At the r2SCAN+rVV10 level, Mg(0001)/BiOBr monolayer shows an unrelaxed work of separation W_sep of 0.248 J/m2, an equilibrium interlayer distance d_eq of 3.38 Å, a contact work function of 3.90 eV and a ΔE_vac on adding the sheet of 0.403 eV. According to r2SCAN+rVV10, Os(0001)/MoSSe monolayer (Se side down) has an unrelaxed work of separation W_sep of 1.19 J/m2, an equilibrium interlayer distance d_eq of 2.50 Å, a contact work function of 5.52 eV and a ΔE_vac on adding the sheet of -0.244 eV. At the r2SCAN+rVV10 level, Bi(0001)/MoSSe monolayer (Se side down) shows an unrelaxed work of separation W_sep of 0.281 J/m2, an equilibrium interlayer distance d_eq of 3.42 Å, a contact work function of 3.92 eV and a ΔE_vac on adding the sheet of 0.790 eV. At the r2SCAN+rVV10 level, monolayer GaTe on NiTe2 shows an unrelaxed work of separation W_sep of 0.248 J/m2, an equilibrium interlayer distance d_eq of 3.66 Å, a contact work function of 4.66 eV and a ΔE_vac on adding the sheet of -0.249 eV. At the r2SCAN+rVV10 level, As(0001)/PbI2 monolayer shows an unrelaxed work of separation W_sep of 0.185 J/m2, an equilibrium interlayer distance d_eq of 3.56 Å, a contact work function of 4.47 eV and a ΔE_vac on adding the sheet of -0.134 eV. At the r2SCAN+rVV10 level, monolayer HfS2 on Bi(0001) shows an unrelaxed work of separation W_sep of 0.295 J/m2, an equilibrium interlayer distance d_eq of 3.16 Å, a contact work function of 4.22 eV and a ΔE_vac on adding the sheet of 0.857 eV. According to r2SCAN+rVV10, monolayer MoTe2 on TiTe2 has an unrelaxed work of separation W_sep of 0.281 J/m2, an equilibrium interlayer distance d_eq of 3.76 Å, a contact work function of 5.02 eV and a ΔE_vac on adding the sheet of -0.185 eV. At the r2SCAN+rVV10 level, Rh(100)/GaSe monolayer shows an unrelaxed work of separation W_sep of 1.31 J/m2, an equilibrium interlayer distance d_eq of 2.25 Å, a contact work function of 5.19 eV and a ΔE_vac on adding the sheet of -0.772 eV.